First-principles data

Within ωB97X-D3(BJ), gaseous CClI3⁺ (doublet, rearranged, cation of: chlorotriiodomethane) is found to have a minimum Hirshfeld spin population on any I atom of 0.00 and a max. Hirshfeld spin on any one I atom of 0.49.